DFT (r2SCAN) gives orthorhombic Sc3CuAl [Cmcm, orthorhombic] a number of interstitial electrons per formula unit of 0.29.
DFT (r2SCAN) predicts that orthorhombic Zr2Rh3Ir3 [Pmmm, orthorhombic] has an interband contribution to ε2 at 0.5 eV of 29, an interband contribution to ε2 at 0.75 eV of 37, an interband contribution to ε2 at 1 eV of 48, an interband contribution to ε2 at 1.25 eV of 48, an interband contribution to ε2 at 1.5 eV of 32 and an interband contribution to ε2 at 2 eV of 22.